First-principles data

We ran ωB97M-V/SMD//B3LYP-D4 on the second transition state in the aqueous cleavage of the In-O bond of In(OH)2(H2O)-OIn(OH)2(H2O) (a cluster model of In2O3) by HO2⁻ (keeping its O-O bond) (3 further explicit waters, etchant at 1 mol/L, a path on which the metal first binds the new group; at this point: H transfer) and found that its In-O Wiberg bond order (bond to the leaving group) is 0.37, its charge of the central In in Knizia's intrinsic atomic orbital scheme is 1.54 e and its leaving O atom charge (IAO) is -0.91 e.